1. monoclinic VFr2Se2S (C2/m): r2SCAN+rVV10 V_zz at the V nucleus 6.74 ×10²¹ V/m², η_Q(V) 0.45, magnitude of e²qQ/h at the V site 8.48 MHz, highest nuclear quadrupole resonance frequency of vanadium 1.78 MHz, V_zz at the S nucleus -1.81 ×10²¹ V/m², η_Q(S) 0.20